According to r²SCAN, Li3BiMg2O6 in C2/m has a me* of 0.67 m₀.
At the r²SCAN level, TlSbO4 in Cmmm shows a me* of 0.17 m₀.